Computed values

Compound  Case  Functional  Remark  Areal number density of film Ga to electrode Nb contacts [per nm²]  d_min(Ga_film–Nb_electrode) [angstrom]  Average Ga(film)–Nb(electrode) contact distance [angstrom]
wurtzite Ga0.67Sc0.33N(0001) film sandwiched between Nb-terminated NbN(111) electrodes under short-circuit conditions  8 cation planes thick, ordered alloy with zigzag chains of the rarer cation, rock-salt NbN strained to fit the film, abrupt single-domain model, at the interface that the polarization points away from  r2SCAN+rVV10  not checked against measurements; the electrode is strained by up to 6.2%  21.1  3.31  3.34